SevenNet-0 (machine-learned potential) run on Rh2FeTa3 (No. 123), on the lattice of Hf3FeRh2 (remark: doubtful: it relaxed to a cell whose proportions differ from the given one's by over 8%) finished: lowest optical phonon frequency at Γ (imaginary shown as negative) = -56.87 cm⁻¹
HSE06 run on In5PtBa (No. 123) finished: second-order elastic constant C44 = 29.95 GPa, isotropic Poisson ratio (VRH) = 0.233, longitudinal sound velocity v_l (polycrystalline) = 3.437 km s⁻¹, shear sound speed (polycrystalline) = 2.029 km s⁻¹, Debye characteristic temperature from elastic data = 225.1 K
r²SCAN run on AlKRbF5 (No. 47) finished: lattice parameter a = 3.719 angstrom, lattice parameter b = 5.878 angstrom, c lattice constant = 6.225 angstrom, ρ_calc = 3.008 g/cc, average nearest-neighbor distance ⟨d_NN⟩ = 2.065 angstrom, minimum first-shell distance around Al = 1.788 angstrom
LDA run on B4PAsSb2 (No. 160) finished: calculated band gap E_g = 0.45 eV
PET-OMat-S (machine-learned potential) run on HfMn3CuZn (R3m) finished: volume per atom = 13.2 Å³/atom
PBEsol run on LiCuPt2 (No. 47) finished: isotropic Poisson ratio (VRH) = 0.341, longitudinal sound velocity v_l (polycrystalline) = 4.036 km s⁻¹, shear sound speed (polycrystalline) = 1.984 km s⁻¹, Debye characteristic temperature from elastic data = 280.2 K
r²SCAN run on CaCu4Tl (F-43m) finished: formation energy per atom = -0.09 eV/atom
MACE-MPA-0 (machine-learned potential) run on ZnAgSbO4 (No. 82) finished: volume per atom = 17.6 Å³/atom